Relaxed structures from a DFT study of these cases:
- the reaction Hf(tfac)* + F* + Htfac(g) → Hf(tfac)2* + HF(g) (tfac = trifluoroacetylacetonate) at a top Hf atom (originally bonded to 6 F; already out on the surface, 6.3 Å from its lattice site) on fluorinated monoclinic HfO2(-111), with 18.3 F per nm²
- the reaction Hf(tfac)2* + 2 F* → Hf vacancy + HfF2(tfac)2(g) (tfac = trifluoroacetylacetonate) at a top Hf atom (originally bonded to 6 F; already out on the surface, 6.3 Å from its lattice site) on fluorinated monoclinic HfO2(-111), with 18.3 F per nm²
- the reaction Hf* + 4 F* → Hf vacancy + HfF4(g) at a top Hf atom (originally bonded to 6 F; already out on the surface, 6.3 Å from its lattice site) on fluorinated monoclinic HfO2(-111), with 18.3 F per nm²
- the reaction Hf* + 4 F* + 2 Htfac(g) → Hf vacancy + HfF2(tfac)2(g) + 2 HF(g) (tfac = trifluoroacetylacetonate) at a top Hf atom (originally bonded to 6 F; already out on the surface, 6.3 Å from its lattice site) on fluorinated monoclinic HfO2(-111), with 18.3 F per nm²
- a top Hf atom (originally bonded to 6 F; already out on the surface, 6.3 Å from its lattice site) carrying 1 tfac (the surface has 1 F fewer; tfac = trifluoroacetylacetonate) on fluorinated monoclinic HfO2(-111), with 18.3 F per nm²
- a top Hf atom (originally bonded to 6 F; already out on the surface, 6.3 Å from its lattice site) carrying 2 tfac (the surface has 2 F fewer; tfac = trifluoroacetylacetonate) on fluorinated monoclinic HfO2(-111), with 18.3 F per nm²

They can include metastable forms and reference structures, such as a clean host or a free molecule. Learned potentials proposed many of the starting structures, and made any amorphous part.

A slab (C10F52H8Hf36O52), relaxed in r2SCAN+rVV10 with the first 48 atoms held:
158
Lattice="11.8704 0 0 -4.9449 11.0328 0 0 0 30" pbc="T T F"
F 9.338 1.95 6.002
F 3.736 5.632 6
F -1.868 9.308 6
F 6.496 1.331 6.55
F 0.893 5.012 6.549
F 7.156 8.689 6.55
F 2.478 2.904 6.79
F 8.741 6.584 6.793
F 3.136 10.257 6.793
F -0.059 2.375 6.91
F 6.208 6.051 6.912
F 0.603 9.726 6.913
F 7.902 3.656 7.112
F 2.297 7.333 7.113
F -3.308 11.009 7.113
F 10.588 0.273 7.436
F 4.982 3.952 7.436
F -0.624 7.63 7.437
O 4.238 0.622 7.831
Hf 9.644 2.478 7.787
O -1.368 4.301 7.831
Hf 4.039 6.155 7.787
O 4.898 7.978 7.832
Hf -1.566 9.832 7.787
Hf 6.326 0.195 8.047
Hf 0.721 3.875 8.045
Hf 6.986 7.552 8.046
Hf 3.796 2.488 8.232
Hf -1.809 6.166 8.234
Hf 4.457 9.844 8.233
F 8.348 0.873 8.5
F 2.743 4.551 8.499
F -2.862 8.229 8.502
Hf 0.484 0.349 8.714
Hf 6.749 4.027 8.713
Hf 1.143 7.705 8.713
F 1.806 2.053 8.871
O 5.873 2.157 8.941
F 8.072 5.729 8.873
O 0.267 5.835 8.941
F 2.467 9.407 8.875
O 6.533 9.512 8.942
O -0.677 2.062 9.205
O 5.588 5.74 9.205
O -0.017 9.419 9.206
O 8.494 3.226 9.455
O 2.889 6.904 9.455
O -2.716 10.583 9.456
O 3.791 2.91 10.185
O -1.796 6.569 10.184
O 4.486 10.298 10.158
O 6.591 0.2 10.472
O 1.008 3.873 10.525
O 7.271 7.555 10.488
O 0.208 0.255 10.806
O 6.483 3.95 10.812
O 0.877 7.611 10.822
Hf 5.467 1.998 11.106
Hf -0.098 5.659 11.139
Hf 6.163 9.314 11.077
O 4.856 7.778 11.212
O 4.2 0.419 11.264
Hf -0.263 2.309 11.257
O -1.379 4.086 11.306
Hf 5.97 5.994 11.285
Hf 0.357 9.676 11.294
Hf 8.544 3.506 11.521
O 4.023 5.36 11.541
Hf 2.923 7.133 11.493
O -1.58 9.042 11.537
Hf -2.682 10.852 11.505
O 9.662 1.692 11.613
Hf 8.351 0.128 11.68
Hf 2.773 3.768 11.82
Hf -2.831 7.457 11.751
O 1.746 1.834 12.05
O 8.01 5.544 12.02
O 2.419 9.231 11.982
O 7.231 1.913 12.273
O -3.967 9.26 12.32
O 1.648 5.592 12.365
O 5.071 10.158 12.614
O 4.479 2.843 12.689
O -1.152 6.546 12.675
F -0.202 2.61 13.332
O 5.957 6.331 13.336
O 0.426 9.97 13.368
O 8.71 3.668 13.613
O 3.298 7.428 13.567
O -2.295 10.926 13.598
O 8.04 0.036 13.868
O 2.378 3.625 13.947
O -3.255 7.334 13.9
Hf 7.65 5.382 14.115
Hf 2.167 9.154 14.057
O 0.172 0.064 14.16
F 0.836 7.451 14.241
Hf 1.442 1.664 14.254
Hf 7.685 2.104 14.435
F 6.201 8.71 14.445
O 6.444 3.759 14.545
F -0.031 5.112 14.526
Hf -3.539 9.37 14.48
Hf 5.191 10.728 14.524
F 5.655 1.293 14.615
Hf 1.973 5.576 14.713
Hf -1.259 6.831 14.728
F 9.753 1.621 14.845
Hf 4.5 3.328 14.771
O 4.054 5.253 14.919
Hf 4.834 7.067 14.951
O -1.556 8.828 14.988
Hf -0.697 10.653 15.072
F 3.331 1.634 15.202
F 3.933 9.206 15.273
F 9.241 5.503 15.49
F 6.603 6.17 15.729
F 1.178 9.716 15.726
F 0.674 2.222 15.894
F 2.804 7.13 15.913
F -2.872 10.771 15.907
F 7.661 1.825 16.327
F 1.789 4.736 16.391
F -0.359 6.847 16.435
F 7.746 8.657 16.388
F 5.841 10.403 16.441
F 4.731 3.122 16.66
F 5.233 7.842 16.837
F 4.468 0.023 16.933
Hf 6.449 9.078 18.022
H 2.98 1.688 18.108
H 1.644 10.115 18.241
H 1.257 2.155 18.256
O -4.471 10.84 18.541
H 7.66 0.465 18.573
C 1.696 0.13 18.747
C 2.06 1.565 18.687
O 4.714 10.039 18.703
C 2.404 10.515 18.918
F 4.574 5.117 18.997
F -1.658 6.707 19.002
O 8.117 8.344 18.992
C 3.557 9.579 18.981
C -2.273 10.193 19.06
C -2.597 8.867 19.182
H -1.254 10.511 19.209
O 5.67 7.679 19.344
C 3.361 8.23 19.35
C 4.433 7.392 19.533
H 2.361 7.872 19.543
F -0.3 8.324 19.503
H 2.281 1.922 19.698
C -1.552 7.857 19.657
H 1.932 10.59 19.902
C 4.224 5.948 19.987
F 2.951 5.695 20.313
F -1.734 7.61 20.967
F 4.989 5.675 21.051

A slab (C10F52H8Hf36O52), relaxed in r2SCAN+rVV10 with the first 48 atoms held:
158
Lattice="11.8704 0 0 -4.9449 11.0328 0 0 0 30" pbc="T T F"
F 9.338 1.95 6.002
F 3.736 5.632 6
F -1.868 9.308 6
F 6.496 1.331 6.55
F 0.893 5.012 6.549
F 7.156 8.689 6.55
F 2.478 2.904 6.79
F 8.741 6.584 6.793
F 3.136 10.257 6.793
F -0.059 2.375 6.91
F 6.208 6.051 6.912
F 0.603 9.726 6.913
F 7.902 3.656 7.112
F 2.297 7.333 7.113
F -3.308 11.009 7.113
F 10.588 0.273 7.436
F 4.982 3.952 7.436
F -0.624 7.63 7.437
O 4.238 0.622 7.831
Hf 9.644 2.478 7.787
O -1.368 4.301 7.831
Hf 4.039 6.155 7.787
O 4.898 7.978 7.832
Hf -1.566 9.832 7.787
Hf 6.326 0.195 8.047
Hf 0.721 3.875 8.045
Hf 6.986 7.552 8.046
Hf 3.796 2.488 8.232
Hf -1.809 6.166 8.234
Hf 4.457 9.844 8.233
F 8.348 0.873 8.5
F 2.743 4.551 8.499
F -2.862 8.229 8.502
Hf 0.484 0.349 8.714
Hf 6.749 4.027 8.713
Hf 1.143 7.705 8.713
F 1.806 2.053 8.871
O 5.873 2.157 8.941
F 8.072 5.729 8.873
O 0.267 5.835 8.941
F 2.467 9.407 8.875
O 6.533 9.512 8.942
O -0.677 2.062 9.205
O 5.588 5.74 9.205
O -0.017 9.419 9.206
O 8.494 3.226 9.455
O 2.889 6.904 9.455
O -2.716 10.583 9.456
O 3.791 2.912 10.184
O -1.793 6.567 10.183
O 4.486 10.3 10.158
O 6.592 0.199 10.469
O 1.01 3.872 10.527
O 7.269 7.556 10.488
O 0.208 0.257 10.804
O 6.48 3.949 10.811
O 0.879 7.611 10.824
Hf 5.47 1.997 11.103
Hf -0.094 5.658 11.139
Hf 6.16 9.316 11.075
O 4.854 7.78 11.21
O 4.201 0.418 11.253
Hf -0.263 2.308 11.26
O -1.378 4.085 11.306
Hf 5.969 5.995 11.286
Hf 0.359 9.676 11.296
Hf 8.544 3.504 11.519
O 4.025 5.359 11.547
Hf 2.925 7.136 11.498
O -1.579 9.044 11.543
Hf -2.677 10.859 11.5
O 9.663 1.691 11.615
Hf 8.35 0.13 11.681
Hf -2.826 7.453 11.743
Hf 2.772 3.765 11.818
O 8.011 5.538 12.013
O 2.421 9.235 11.985
O 1.743 1.833 12.052
O 7.231 1.913 12.268
O -3.962 9.267 12.306
O 1.651 5.592 12.37
O 5.067 10.161 12.614
O 4.468 2.825 12.687
O -1.144 6.546 12.67
F -0.205 2.601 13.339
O 5.967 6.354 13.333
O 0.428 9.981 13.367
O 8.719 3.664 13.615
O 3.287 7.432 13.578
O -2.288 10.943 13.606
O 8.043 0.047 13.877
O 2.376 3.614 13.949
O -3.251 7.329 13.877
O 0.167 0.064 14.148
Hf 7.647 5.38 14.106
Hf 2.161 9.166 14.061
Hf 1.444 1.659 14.262
F 0.84 7.457 14.27
Hf 7.691 2.113 14.439
F 6.201 8.718 14.427
Hf -3.527 9.367 14.438
O 6.426 3.759 14.474
F -0.022 5.108 14.508
Hf 5.192 10.718 14.525
F 5.654 1.297 14.657
Hf 1.981 5.58 14.708
Hf -1.258 6.828 14.725
Hf 4.493 3.323 14.76
F 9.749 1.605 14.89
O 4.058 5.251 14.88
Hf 4.84 7.074 14.96
O -1.548 8.827 14.968
Hf -0.698 10.651 15.098
F 3.322 1.636 15.251
F 3.93 9.206 15.272
F 9.229 5.507 15.485
F 6.579 6.111 15.735
F 1.176 9.746 15.725
F 0.663 2.201 15.909
F 2.84 7.101 15.938
F -2.935 10.745 15.912
F 7.65 2.013 16.341
F 7.807 8.539 16.293
F 1.804 4.716 16.383
F -0.372 6.783 16.432
F 5.855 10.374 16.463
F 4.773 3.207 16.661
F 5.303 7.885 16.8
F -0.562 10.986 16.968
Hf 6.676 9.098 17.956
H 0.595 2.613 18.1
H 5.827 4.507 18.304
F -0.61 8.58 18.512
F 2.261 9.23 18.47
O 6.913 11.022 18.684
O -3.292 9.032 18.771
O 6.732 7.212 18.858
C 0.97 0.754 18.988
C 0.675 2.202 19.113
O 4.957 9.18 19.093
C -2.445 9.929 19.109
C 2.263 0.248 19.196
C 5.79 6.419 19.183
C 6.113 4.973 19.258
H 3.072 0.915 19.445
H 7.182 4.832 19.399
C 4.476 6.88 19.434
C 4.157 8.215 19.372
C -1.089 9.335 19.493
H -0.289 2.345 19.6
H 1.462 2.735 19.641
C 2.725 8.694 19.603
H 3.707 6.167 19.688
F -0.191 10.271 19.806
H 5.541 4.47 20.036
F 1.906 7.704 19.972
F -1.256 8.549 20.578
F 2.697 9.634 20.557

A slab (C10F52H8Hf36O52), relaxed in r2SCAN+rVV10 with the first 48 atoms held:
158
Lattice="11.8704 0 0 -4.9449 11.0328 0 0 0 30" pbc="T T F"
F 9.338 1.95 6.002
F 3.736 5.632 6
F -1.868 9.308 6
F 6.496 1.331 6.55
F 0.893 5.012 6.549
F 7.156 8.689 6.55
F 2.478 2.904 6.79
F 8.741 6.584 6.793
F 3.136 10.257 6.793
F -0.059 2.375 6.91
F 6.208 6.051 6.912
F 0.603 9.726 6.913
F 7.902 3.656 7.112
F 2.297 7.333 7.113
F -3.308 11.009 7.113
F 10.588 0.273 7.436
F 4.982 3.952 7.436
F -0.624 7.63 7.437
O 4.238 0.622 7.831
Hf 9.644 2.478 7.787
O -1.368 4.301 7.831
Hf 4.039 6.155 7.787
O 4.898 7.978 7.832
Hf -1.566 9.832 7.787
Hf 6.326 0.195 8.047
Hf 0.721 3.875 8.045
Hf 6.986 7.552 8.046
Hf 3.796 2.488 8.232
Hf -1.809 6.166 8.234
Hf 4.457 9.844 8.233
F 8.348 0.873 8.5
F 2.743 4.551 8.499
F -2.862 8.229 8.502
Hf 0.484 0.349 8.714
Hf 6.749 4.027 8.713
Hf 1.143 7.705 8.713
F 1.806 2.053 8.871
O 5.873 2.157 8.941
F 8.072 5.729 8.873
O 0.267 5.835 8.941
F 2.467 9.407 8.875
O 6.533 9.512 8.942
O -0.677 2.062 9.205
O 5.588 5.74 9.205
O -0.017 9.419 9.206
O 8.494 3.226 9.455
O 2.889 6.904 9.455
O -2.716 10.583 9.456
O 3.785 2.918 10.192
O -1.797 6.564 10.177
O 4.484 10.297 10.159
O 6.583 0.21 10.471
O 0.998 3.845 10.507
O 7.28 7.554 10.477
O 0.215 0.258 10.807
O 6.485 3.947 10.812
O 0.868 7.617 10.813
Hf 5.455 2.005 11.112
Hf -0.072 5.642 11.106
Hf 6.158 9.313 11.075
O 4.872 7.77 11.191
O 4.196 0.421 11.276
Hf -0.268 2.302 11.256
O -1.373 4.083 11.328
Hf 5.97 5.988 11.281
Hf 0.36 9.675 11.294
Hf 8.544 3.502 11.521
O 4.043 5.357 11.55
Hf 2.921 7.13 11.499
O -1.583 9.037 11.535
Hf -2.68 10.844 11.504
O 9.649 1.692 11.591
Hf 8.343 0.129 11.68
Hf -2.847 7.459 11.722
Hf 2.762 3.792 11.842
O 8.015 5.542 12.027
O 2.407 9.239 11.964
O 1.754 1.831 12.076
O 7.223 1.917 12.28
O 1.668 5.589 12.266
O -3.975 9.254 12.322
O -1.154 6.544 12.642
O 5.087 10.178 12.614
O 4.462 2.857 12.708
F -0.241 2.503 13.339
O 5.959 6.286 13.349
O 0.431 9.97 13.372
O 3.428 7.543 13.518
O 8.709 3.659 13.628
O -2.288 10.874 13.61
O 8.04 0.029 13.862
O -3.221 7.326 13.88
O 2.331 3.632 14.008
Hf 2.187 9.135 14.05
Hf 7.671 5.377 14.126
F 0.887 7.418 14.057
O 0.195 0.017 14.227
Hf 1.45 1.635 14.243
F -0.031 4.974 14.331
Hf 7.675 2.094 14.442
F 6.199 8.69 14.448
Hf -3.52 9.335 14.493
Hf 5.191 10.705 14.533
F 5.658 1.283 14.617
O 6.437 3.763 14.557
Hf -1.175 6.807 14.609
Hf 4.487 3.341 14.778
F 9.741 1.594 14.875
Hf 4.816 7.039 14.915
O 3.964 5.258 14.994
O -1.493 8.749 15.046
Hf 1.825 5.452 15.062
Hf -0.675 10.624 15.076
F 3.341 1.614 15.179
F 3.913 9.232 15.324
F 9.344 5.533 15.468
F 6.636 6.17 15.73
F 1.166 9.632 15.728
F 0.683 2.209 15.888
F 2.72 7.16 15.877
F -2.789 10.702 15.934
F 0.158 6.497 16.147
F 7.645 1.83 16.337
F 7.733 8.65 16.391
F 5.829 10.384 16.468
F 4.716 3.102 16.663
F 1.875 4.51 16.675
F 5.202 7.806 16.821
F 4.546 0.049 16.923
Hf 6.404 9.037 18.015
H 3.024 1.593 18.147
H 1.764 10.314 18.09
H 1.303 2.081 18.246
F -1.636 6.765 18.299
O -4.482 10.783 18.567
C 1.695 0.045 18.727
C 2.086 1.474 18.693
O 4.697 10.032 18.723
H 7.708 0.548 18.817
F 4.417 5.126 18.877
C 2.402 10.564 18.946
O 8.068 8.262 18.957
C -2.62 8.757 19.046
C 3.53 9.598 19
C -2.275 10.077 18.953
H -1.24 10.369 19.023
O 5.598 7.642 19.331
C -1.557 7.685 19.268
F -0.312 8.191 19.259
C 3.302 8.246 19.339
C 4.355 7.379 19.504
H 2.295 7.907 19.526
H 2.272 1.816 19.718
H 1.775 10.477 19.835
C 4.105 5.925 19.904
F 2.827 5.7 20.234
F -1.742 7.068 20.442
F 4.87 5.584 20.948

A slab (C10F52H8Hf36O52), relaxed in r2SCAN+rVV10 with the first 48 atoms held:
158
Lattice="11.8704 0 0 -4.9449 11.0328 0 0 0 30" pbc="T T F"
F 9.338 1.95 6.002
F 3.736 5.632 6
F -1.868 9.308 6
F 6.496 1.331 6.55
F 0.893 5.012 6.549
F 7.156 8.689 6.55
F 2.478 2.904 6.79
F 8.741 6.584 6.793
F 3.136 10.257 6.793
F -0.059 2.375 6.91
F 6.208 6.051 6.912
F 0.603 9.726 6.913
F 7.902 3.656 7.112
F 2.297 7.333 7.113
F -3.308 11.009 7.113
F 10.588 0.273 7.436
F 4.982 3.952 7.436
F -0.624 7.63 7.437
O 4.238 0.622 7.831
Hf 9.644 2.478 7.787
O -1.368 4.301 7.831
Hf 4.039 6.155 7.787
O 4.898 7.978 7.832
Hf -1.566 9.832 7.787
Hf 6.326 0.195 8.047
Hf 0.721 3.875 8.045
Hf 6.986 7.552 8.046
Hf 3.796 2.488 8.232
Hf -1.809 6.166 8.234
Hf 4.457 9.844 8.233
F 8.348 0.873 8.5
F 2.743 4.551 8.499
F -2.862 8.229 8.502
Hf 0.484 0.349 8.714
Hf 6.749 4.027 8.713
Hf 1.143 7.705 8.713
F 1.806 2.053 8.871
O 5.873 2.157 8.941
F 8.072 5.729 8.873
O 0.267 5.835 8.941
F 2.467 9.407 8.875
O 6.533 9.512 8.942
O -0.677 2.062 9.205
O 5.588 5.74 9.205
O -0.017 9.419 9.206
O 8.494 3.226 9.455
O 2.889 6.904 9.455
O -2.716 10.583 9.456
O 3.786 2.919 10.19
O -1.796 6.563 10.176
O 4.483 10.298 10.164
O 6.586 0.209 10.473
O 1 3.846 10.507
O 7.28 7.558 10.48
O 0.215 0.257 10.807
O 6.483 3.946 10.811
O 0.869 7.617 10.814
Hf 5.458 2.003 11.111
Hf -0.071 5.641 11.105
Hf 6.153 9.317 11.083
O 4.87 7.773 11.189
O 4.195 0.42 11.268
Hf -0.269 2.301 11.257
O -1.371 4.082 11.33
Hf 5.971 5.989 11.277
Hf 0.362 9.678 11.294
Hf 8.544 3.498 11.519
Hf 2.92 7.131 11.497
O -1.583 9.038 11.54
Hf -2.678 10.846 11.503
O 9.65 1.692 11.588
O 4.043 5.357 11.552
Hf 8.346 0.13 11.692
Hf -2.847 7.459 11.719
Hf 2.763 3.788 11.837
O 8.018 5.537 12.021
O 2.407 9.243 11.966
O 1.749 1.83 12.074
O 7.225 1.917 12.277
O 1.668 5.587 12.273
O -3.973 9.26 12.326
O -1.153 6.541 12.637
O 5.094 10.186 12.635
O 4.452 2.842 12.704
F -0.252 2.476 13.346
O 5.971 6.304 13.336
O 0.435 9.989 13.37
O 3.422 7.548 13.51
O 8.722 3.655 13.63
O -2.289 10.884 13.614
O 8.043 0.035 13.883
O -3.218 7.323 13.872
O 2.327 3.622 14.002
F 0.885 7.419 14.046
Hf 7.674 5.374 14.119
Hf 2.183 9.141 14.054
Hf 1.452 1.633 14.247
O 0.199 0.009 14.272
F -0.038 4.965 14.322
Hf 7.687 2.105 14.451
O 6.422 3.771 14.497
F 6.206 8.686 14.455
Hf -3.508 9.331 14.486
F 5.67 1.293 14.649
Hf -1.176 6.802 14.602
Hf 5.198 10.69 14.571
Hf 4.486 3.338 14.768
F 9.739 1.573 14.931
Hf 4.815 7.037 14.884
O 3.96 5.258 14.95
Hf 1.823 5.455 15.032
O -1.485 8.745 15.031
Hf -0.67 10.623 15.088
F 3.344 1.616 15.196
F 3.908 9.217 15.323
F 9.34 5.532 15.464
F 6.629 6.148 15.723
F 1.152 9.614 15.727
F 0.71 2.212 15.902
F 2.716 7.148 15.865
F -2.769 10.677 15.945
F 0.157 6.492 16.135
F 7.644 2.054 16.351
F 7.767 8.59 16.369
F 5.821 10.31 16.523
F 4.703 3.184 16.672
F 1.899 4.53 16.66
F 5.182 7.773 16.796
F 4.557 0.062 16.924
Hf 6.463 8.892 18.012
H 1.53 1.838 18.179
F -1.724 6.433 18.248
F 2.465 11.004 18.156
H 3.25 1.351 18.348
H 4.219 5.094 18.631
O -4.36 10.59 18.585
C 2.241 1.234 18.742
C -3.116 10.843 18.725
O 8.114 8.051 18.911
C -2.163 9.809 18.896
O 4.855 9.835 18.935
C -2.554 8.5 18.977
H -1.117 10.065 18.952
F -0.273 7.813 19.077
C -1.535 7.381 19.173
O 5.679 7.35 19.203
C 3.712 9.332 19.218
C 2.618 10.395 19.33
C 4.457 7.035 19.397
C 3.427 7.997 19.399
C 4.163 5.594 19.607
H 2.411 7.693 19.597
F 1.437 9.874 19.694
H 2.241 1.578 19.783
H 3.171 5.428 20.02
F 7.906 0.28 20.243
H 4.934 5.142 20.231
F -1.687 6.814 20.381
